Computed values

formula & case & theory & remark & result \\
\hline
4H-SiC (space group P6₃mc) with 1.56% of the C atoms replaced by Bi (7.6×10²⁰ cm⁻³) & periodic array of neutral dopants, site beside 4 Si (hexagonal), at the undoped r2SCAN lattice, site symmetry 3m, no spin-orbit coupling & LAK on r2SCAN geometries & not checked against measurements; another form is close in energy, and other methods may prefer it; its carriers are neither clearly free nor bound; the valence band edge is ill-defined & computed mean energy of the impurity band in the gap (above the valence band edge) 0.27 eV; computed bottom of the impurity band in the gap (above the valence band edge) 0.00 eV; computed top of the impurity band in the gap (above the valence band edge) 0.60 eV; filling of the impurity band in the gap 100 %; share on Bi of the impurity band in the gap 28 %; share on Bi's neighbors of the impurity band in the gap 14 % \\
In2O3 (Ia-3) with P on 3.12% of the In sites (9.5×10²⁰ cm⁻³) & periodic array of neutral dopants, site beside 6 O, at the undoped r2SCAN lattice, site symmetry 2, no spin-orbit coupling & TASK on r2SCAN geometries & not checked against measurements & computed mean energy of the impurity band in the gap (above the valence band edge) 0.19 eV; computed bottom of the impurity band in the gap (above the valence band edge) 0.03 eV; computed top of the impurity band in the gap (above the valence band edge) 0.35 eV; filling of the impurity band in the gap 100 %; share on P of the impurity band in the gap 0.0 %; share on P's neighbors of the impurity band in the gap 35 % \\
2H-MoS$_{2}$ (P63/mmc) with a substitutional Hf_Mo density of 7.7×10²⁰ cm⁻³ (4.17% of the Mo sublattice) & bulk layered crystal, periodic array of neutral dopants, at the undoped r2SCAN+rVV10 lattice, no spin-orbit coupling & HSE06 on r2SCAN+rVV10 geometries & not checked against measurements; the valence band edge is ill-defined & computed mean energy of the impurity band in the gap (above the valence band edge) 0.05 eV; computed bottom of the impurity band in the gap (above the valence band edge) -0.02 eV; computed top of the impurity band in the gap (above the valence band edge) 0.25 eV; filling of the impurity band in the gap 0.0 %; share on Hf of the impurity band in the gap 9 %; share on Hf's neighbors of the impurity band in the gap 12 % \\
2H-MoTe$_{2}$:I (P63/mmc, 6.25% Te-site substitution, [I] = 1.6×10²¹ cm⁻³) & bulk layered crystal, periodic array of neutral dopants, at the undoped r2SCAN+rVV10 lattice, site symmetry 3m, no spin-orbit coupling & r2SCAN on r2SCAN+rVV10 geometries & not checked against measurements; another form is close in energy, and other methods may prefer it; its carriers are neither clearly free nor bound & computed mean energy of the impurity band in the gap (above the valence band edge) 0.74 eV; computed bottom of the impurity band in the gap (above the valence band edge) 0.41 eV; computed top of the impurity band in the gap (above the valence band edge) 1.24 eV; filling of the impurity band in the gap 47 %; share on I of the impurity band in the gap 3 %; share on I's neighbors of the impurity band in the gap 65 % \\
F-43m CdTe containing 2.3×10²⁰ cm⁻³ of Sb_Te defects (1.56% of Te sites) & periodic array of neutral dopants, at the undoped r2SCAN+rVV10 lattice, no spin-orbit coupling & TASK on r2SCAN geometries & not checked against measurements; its carriers are neither clearly free nor bound; the valence band edge is ill-defined & computed mean energy of the impurity band in the gap (above the valence band edge) 0.07 eV; computed bottom of the impurity band in the gap (above the valence band edge) 0.04 eV; computed top of the impurity band in the gap (above the valence band edge) 0.13 eV; filling of the impurity band in the gap 72 %; share on Sb of the impurity band in the gap 19 %; share on Sb's neighbors of the impurity band in the gap 10 % \\
O-doped GaP (F-43m, 6.25% of P sites substituted, 1.5×10²¹ cm⁻³) & periodic array of neutral dopants, at the undoped r2SCAN lattice, no spin-orbit coupling & r²SCAN & not checked against measurements & computed mean energy of the impurity band in the gap (above the valence band edge) 1.36 eV; computed bottom of the impurity band in the gap (above the valence band edge) 0.76 eV; computed top of the impurity band in the gap (above the valence band edge) 1.55 eV; filling of the impurity band in the gap 50 %; share on O of the impurity band in the gap 8 %; share on O's neighbors of the impurity band in the gap 38 % \\